DFT results

NiAs-type VP; PBEsol; phonon-limited resistivity at 300 K 30.6 μΩ cm